DFT results

compound; space group; theory; near-Fermi-level density of states (DOS, window half-width ≈ 0.2 eV) [states/eV per atom]
hexagonal Zr3Rh2PdAl3; P-62m; OFR2; 0.496